Computed values

Within harmonic transition-state theory on rev-vdW-DF2, the reaction RuO(dmbd)* → RuO* + dmbd* on Ru(10-15) (dmbd: 2,3-dimethylbutadiene) (remark: this method missed its lab check on barriers) is found to have a log10 of the forward rate constant in s⁻¹ at 200 °C of 10.1, a log10 of the forward rate constant in s⁻¹ at 300 °C of 10.6, a log10 of the forward rate constant in s⁻¹ at 400 °C of 11.0 and a lg(k_rev/s⁻¹) at 300 °C, site-normalised, unit coverages of 5.6.
Within hybrid DFT (HSE06), P on Si's site next to a vacancy of Si in zinc-blende SiGe [F-43m] (an ordered alloy, charge 0, spin 1/2, about C1 symmetry, nucleus: Ge with 3 Si at 2.40 to 2.41 Å, with the most spin) (remark: the ground state is unsure; the isotropic part lacks core polarization) is found to have an isotropic ⁷³Ge hyperfine constant of -185 MHz and a ⁷³Ge dipolar hyperfine constant T (A∥ = a_iso + 2T) of -19.4 MHz.
A Zn atom (bonded to 5 O; 3.98 Å from the defect) at interstitial H (charge -1; as H on metal; nearest metals In at 1.7 Å, In at 2.0 Å, Ga at 2.6 Å, Ga at 2.7 Å and Ga at 3.5 Å) in amorphous In-Ga-Zn oxide (In:Ga:Zn = 3:2:1) was studied in HSE06 on r2SCAN geometries (remark: such values missed their lab check; a learned potential made the glass; usually not the lowest form at this charge; the sign means little, as η is near 1), where its ⁶⁷Zn quadrupolar coupling constant C_Q equals -28.8 MHz.
Within DFT (r2SCAN), Al at the Σ5 (310)[001] symmetric tilt grain boundary in fcc Rh (one solute atom per 0.91 nm²) (remark: this method missed its lab check) is found to have a lowest segregation energy, referenced to a substitutional site in bulk Rh (negative values favour segregation) of -0.15 eV.
A La substitutional on C (La_C) in 4H-silicon carbide (4H structure, La displaced from the hexagonal carbon site on relaxation, defect charge -1, 1×10²⁰ defects per cm³, excluding scattering by free carriers) was studied in r2SCAN + T-matrix and Boltzmann transport (remark: this method missed its lab check on dopants that give free carriers; the defect's scattering is probably a little low), where its average rate of phonon scattering by defects at 2 THz from bond-stiffness changes alone equals 0.42 ns⁻¹, its average rate of phonon scattering by defects at 3 THz from bond-stiffness changes alone equals 2.5 ns⁻¹, its average rate of phonon scattering by defects at 4 THz from bond-stiffness changes alone equals 10 ns⁻¹, its average rate of phonon scattering by defects at 6 THz from bond-stiffness changes alone equals 110 ns⁻¹, its average rate of phonon scattering by defects at 8 THz from bond-stiffness changes alone equals 240 ns⁻¹ and its average rate of phonon scattering by defects at 12 THz from bond-stiffness changes alone equals 180 ns⁻¹.
molybdenum [Im3̄m] ((123)[111̄] shear loading, all other σij = 0) was studied in DFT (r2SCAN), where its Mo–Mo distance for the most elongated Mo–Mo neighbor pair under 17.5% shear strain equals 2.994 Å, its Mo–Mo distance for the most elongated Mo–Mo neighbor pair under 21% shear strain equals 3.052 Å, its Mo–Mo distance for the most elongated Mo–Mo neighbor pair under 24.5% shear strain equals 3.104 Å, its Mo–Mo distance for the most elongated Mo–Mo neighbor pair under 26.2% shear strain equals 3.128 Å and its Mo–Mo distance for the most elongated Mo–Mo neighbor pair under 28% shear strain equals 3.149 Å.
CH₃NC(CH₃)NCH₂* → CH₃CNCH₂* + CH₃N* on Ni/Si-terminated NiSi(111) was studied in harmonic transition-state theory on rev-vdW-DF2 (remark: this method missed its lab check on barriers; the surface itself rearranges), where its log10 of the forward rate constant in s⁻¹ at 200 °C equals 1.2, its log10 of the forward rate constant in s⁻¹ at 300 °C equals 3.2, its log10 of the forward rate constant in s⁻¹ at 400 °C equals 4.6, its lg(k_rev/s⁻¹) at 300 °C, site-normalised, unit coverages equals 0.2 and its log10 γ at 300 °C, γ = reaction probability per gas-surface collision equals 0.0.
Within r2SCAN+rVV10, SiMe3(OMe) adsorbed on α-cristobalite SiO2(101) with 2.4 OSiMe3 and 2.4 OH per nm² (adsorbed as the whole molecule, 0.61 per square nanometre) (remark: distant slab atoms move, so it may depend on the cell's size; one of several forms of this termination) is found to have a net charge of the adsorbed species by Bader partitioning of 0.03 e and a vacuum energy level shift on adsorption of -0.24 eV.
Within RPBE on rescaled rev-vdW-DF2 geometries, subsurface hydrogen occupying an interstitial position in Ir(111) (most favorable subsurface site in the 2.15–4.3 Å depth range for the most weakly adsorbed atom at a coverage of 10.3 H atoms per nm² (6 per supercell), the rest left on the surface) (remark: the same calculation in rev-vdW-DF2 missed its lab check on pure metals) is found to have a ΔE vs. H(ads) of 1.36 eV.
A N substitutional on O (N_O) in zinc(II) oxide (charge -1, C3v symmetry, local vibrational mode: the highest of 3, 2-fold degenerate) was studied in PBEsol at r2SCAN's lattice (remark: its lab check passed, but had no case like this), where its vibrational frequency in the harmonic approximation equals 629 1/cm.
Within DFT (r2SCAN), w-GaN with Mg at 6.25% of the metal sites and charge-balancing vacancies at 2.08% of the N sites (no applied stress, one SQS realization with cell contents Ga₄₅Mg₃N₄₇, uniformly poled (one domain)) (remark: the same calculation in r2SCAN+rVV10 missed its lab check) is found to have a piezoelectric charge coefficient (d33) of 3.0 pm/V, a piezoelectric charge coefficient (d31) of -1.6 pm/V, a piezoelectric charge coefficient (d15) of -3.3 pm/V and an effective piezoelectric coefficient d33,f of a clamped film along c of 2.22 pm/V.
gaseous HfCl4(NH3) (name: amminetetrachlorohafnium) was studied in binary-encounter-Bethe (BEB) theory on Hartree-Fock orbitals with an ωB97M-V threshold (remark: not checked against measurements; Hartree-Fock's electronic state may differ from DFT's), where its maximum total electron-impact ionization cross section equals 18.6 Å² and its electron kinetic energy at the ionisation cross-section peak (E_peak) equals 72 eV.
C₂H₆* on m-HfO₂(001) fluorinated with 7.6 bridging F per nm² (adsorbed as the whole molecule, 0.95 per square nanometre) was studied in r2SCAN+rVV10 (remark: one of several forms of this termination; the surface is metastable, as it has a lower form), where its net charge of the adsorbed species by Bader partitioning equals 0.04 e and its vacuum energy level shift on adsorption equals -0.32 eV.
amorphous Ta₅₀Si₂₀N₃₀ with one Ta atom replaced by Si (averaged over the different sites) was studied in DFT (r2SCAN) (remark: not checked against measurements; a learned potential made the glass; some hops end in hardly any well; sites were chosen for an easy hop of the host's atom), where its vacancy exchange barrier with a neighboring Ta vacancy equals 0.76 eV.
O-site vacancy in amorphous quaternary In–Ga–Zn–O, In:Ga:Zn = 3:1:2 (simulation cell of 168 atoms, sample ID 7) was studied in DD-PBE0 + transition-state theory with r2SCAN prefactors (remark: a learned potential made the glass; not checked against measurements), where its log10 of the defect diffusion coefficient in cm²/s for charge state +2 at 100 °C equals -23.8, its log10 of the defect diffusion coefficient in cm²/s for charge state +2 at 200 °C equals -19.0, its log10 of the defect diffusion coefficient in cm²/s for charge state +2 at 300 °C equals -15.9 and its log10 of the defect diffusion coefficient in cm²/s for charge state +2 at 400 °C equals -13.8.
gaseous V(NEtMe)4 (name: tetrakis(ethylmethylamido)vanadium) was studied in ωB97X-D3(BJ), where its V–N distance (center to ligand) equals 1.854 Å, its minimum bond angle θ(N–V–N) equals 109 degrees and its maximum N-V-N angle equals 110 degrees.
Within scalar-relativistic MP2, an isolated neutral Mn–Zn atom pair (lowest electronic state found, relative to the separated-atom limit) (remark: not checked against measurements) is found to have an interaction potential at an internuclear distance of 2.4 Å of 0.536 eV, an interaction potential at an internuclear distance of 2.6 Å of 0.222 eV and an interaction potential at an internuclear distance of 2.8 Å of 0.071 eV.
AlH₂Cl/CoAl(110) with mixed Al/Co termination was studied in r2SCAN+rVV10//rev-vdW-DF2 (remark: the same calculation in rev-vdW-DF2 missed its lab check; the slab's lower magnetic state isn't used), where its adsorption energy (negative values indicate binding) equals -4.07 eV and its formation energy, ΔE_form, using solid Al, HCl gas and H₂ gas as references equals -4.17 eV.
Within r2SCAN-D4//PBE0-D3(BJ), the gas-phase reaction CdEt2 → CdEt + Et (remark: the same calculation in ωB97M-V missed its lab check) is found to have a bond strength as the dissociation enthalpy at T = 298 K of 199.2 kJ/mol.
Within PBE0-D3(BJ)//ωB97X-D3(BJ), the dissociation of gaseous TiH into Ti and H atoms (remark: not checked against measurements; a ground state's spin is unsure) is found to have a BDE at 0 K of 2.56 eV.
Within harmonic transition-state theory on rev-vdW-DF2, the reaction SiCl* + H* → HCl* + Si* on Si-terminated tetragonal MoSi2(112) precovered with 7.3 Si per nm² (1.24 nm² cell) (remark: this method missed its lab check on clean surfaces' barriers; the surface itself rearranges; the layer rearranges into a lower form than its reference; the barrier may be too high, as the path starts above the reactants' lowest state; the search may have missed a lower arrangement of the layer) is found to have a log10 of the forward rate constant in site⁻¹ s⁻¹ at 200 °C and unit coverages of -5.3, a log10 of the forward rate constant in site⁻¹ s⁻¹ at 300 °C and unit coverages of -2.0, a log10 of the forward rate constant in site⁻¹ s⁻¹ at 400 °C and unit coverages of 0.3 and a lg(k_rev/s⁻¹) at 300 °C, site-normalised, unit coverages of 8.6.
Within scalar-relativistic r2SCAN, an isolated neutral Rh–Xe atom pair (energetically most favorable electronic state identified) is found to have a relative energy E_rel of the second-lowest vs. the lowest electronic configuration found at 0.35 Å of 0.38 eV, a relative energy E_rel of the second-lowest vs. the lowest electronic configuration found at 0.4 Å of 0.25 eV, a relative energy E_rel of the second-lowest vs. the lowest electronic configuration found at 0.45 Å of 0.66 eV, a relative energy E_rel of the second-lowest vs. the lowest electronic configuration found at 0.6 Å of 0.59 eV, a relative energy E_rel of the second-lowest vs. the lowest electronic configuration found at 0.7 Å of 0.53 eV and a relative energy E_rel of the second-lowest vs. the lowest electronic configuration found at 0.8 Å of 0.02 eV.
the tetragonal P42/nmc phase of HfO₂ with 50% Zr on cation sites, the dopants filling neighbouring cation planes one after another, planes normal to the polar phase's c axis (fully relaxed Hf₁₆Zr₁₆O₆₄ supercell) was studied in HSE06 on r2SCAN+rVV10 geometries (remark: the same calculation in r2SCAN+rVV10 missed its lab check), where its relative energy with respect to the ferroelectric Pca2_1 phase equals 54.5 meV per formula unit.
Within ωB97M-V//ωB97X-D3(BJ), the gas-phase dissociation C2F → C2 + F (parent molecule: fluoroethynyl radical) (remark: not checked against measurements; unsure, as CCSD(T) disagrees) is found to have a BDE at 0 K of 5.04 eV.
the gas-phase dissociative ionization e⁻ + SiH3(dmp) → SiH3 + dmp⁺ (rearranged) + 2 e⁻ (dmp: 3-dimethylaminopropyl) was studied in CCSD(T)//ωB97X-D3(BJ) (remark: not checked against measurements), where its thermodynamic threshold energy at 0 K equals 8.58 eV.
Within r2SCAN+rVV10, MoOCl4 adsorbed on a full inhibitor layer of trimethoxy(propyl)silane (bound by Si(nPr)(OMe)3 → SiC5H13O2* + CH2O* + ½ H2; 2.0 per nm²), less one molecule per cell, on clean tungsten (110) surface (surface cell area 1.48 nm²) (remark: not checked against measurements; the reference layer relaxed to a lower form) is found to have an adsorption energy for molecular (undissociated) adsorption, negative if favourable of -6.55 eV.
titanium trialuminide(103) surface [I4/mmm] (outer planes as cut: Al/Al/Al/Ti at depths of 0.0/0.6/1.1/1.7 Å, axes: 3.8 × 3.8 × 8.6 Å) was studied in r2SCAN+rVV10//rev-vdW-DF2 (remark: not checked against measurements), where its surface energy σ (at mid-range chemical potentials) equals 1.82 J/m2.
Within LDA on r2SCAN+rVV10 geometries, a (112̄0) 180° domain wall decorated with a nitrogen vacancy in wurtzite AlN (IDB in the armchair configuration, defect charge q = +1, DW area of 107 Å² per defect) (remark: not checked against measurements; uncorrected for its images' field, which can attract the wall) is found to have an Eb to the domain wall (positive if attractive) of 0.212 eV and an absolute energy difference between the two domains of 0.000 eV.
Within r2SCAN with HSE06 band edges, interstitial Ru in wurtzite BeO [P63mc] (in the growth that favours it most, with chemical potentials relative to the elements of 0 eV for Ru) (remark: a lower state may be missing; an unsure finite-size correction; not checked against measurements) is found to have a defect formation energy E^f for a mid-gap Fermi level of 12.08 eV.
the reaction 11 AlH3(N(CH3)3)(g) + RuF5(g) → RuAl6(s) + 5 AlF(g) + 11 N(CH3)3(g) + 33/2 H2(g) was studied in RPBE//rev-vdW-DF2 (remark: this method missed its lab check, putting depositions too far uphill), where its ΔE_elec of reaction equals -8.36 eV, its reaction Gibbs energy at 200 °C with all gaseous species at partial pressures of 1 bar equals -21.40 eV, its reaction Gibbs energy at 300 °C with all gaseous species at partial pressures of 1 bar equals -23.93 eV and its reaction Gibbs energy at 400 °C with all gaseous species at partial pressures of 1 bar equals -26.47 eV.
Within DFT (r2SCAN), wurtzite-type Al₀.₆₇Sc₀.₃₃N with gallium substituted on 8.33% of the cation sites ((0001) thin film under -3% biaxial strain, one quasirandom Al₂₈Sc₁₆Ga₄N₄₈ supercell) (remark: not checked against measurements) is found to have a low-frequency dielectric constant for E ⊥ c, clamped cell of 9.36 and a static dielectric tensor component ε33 at fixed strain of 11.28.
the aqueous cleavage of the Si-N bond of Si(NHSiH3)3-NH2 (a cluster model of silicon nitride) by water (helped by acetic acid) (with 3 extra explicit water molecules and 1 M etchant, via an associative route other than the lowest route identified) was studied in PBE0-D3(BJ)/SMD//B3LYP-D4 (remark: this method missed its lab check; ωB97M-V's Si-N barriers are far below those from measured etch rates), where its Δ‡G at 25 °C (greatest increase from the reactants or any preceding local minimum) equals 40.6 kJ/mol.